Computed values

Compound & Space group & Theory & Result \\
\hline
rhombohedral Zr$_2$Fe$_3$Co & R-3m & DFT (r2SCAN) & Zr 4d partial density of states at the Fermi level per eV per Zr atom 0.71; Fe 3d partial density of states at the Fermi level per eV per Fe atom 0.52; Co 3d partial density of states at the Fermi level per eV per Co atom 0.54 \\
BaMg2AuGe & I4mm & DFT (r2SCAN) & Ba 5d partial density of states at the Fermi level per eV per Ba atom 0.62; Au 5d partial density of states at the Fermi level per eV per Au atom 0.044; Ge 4s partial density of states at the Fermi level per eV per Ge atom 0.027; Ge 4p partial density of states at the Fermi level per eV per Ge atom 0.45 \\